DFT results

antipolar orthorhombic (Pbca) Hf0.5Zr0.5O2 with Yb on 6.25% of the cation sites and compensating vacancies on 1.56% of the O sites, stress-free, one quasi-random Hf15Zr15Yb2O63 cell; PBEsol (remark: not checked against measurements); E − E_Pca2_1 -10.7 meV per formula unit